Calculated properties

formula; space group; method; formation energy [eV/atom]
Ag2HgSI2; Cmc21, orthorhombic; r2SCAN; -0.30